Calculated properties

At the r2SCAN+rVV10 level, monoclinic (P21/c) ZrO2 with V on 6.25% of the cation sites and N on 3.12% of the anion sites (stress-free, one quasi-random Zr30V2O62N2 cell) shows a mean Z* of V of 4.51 e, a mean Z* of Zr of 5.35 e, a mean Z* of O of -2.66 e and a mean Z* of N of -2.14 e.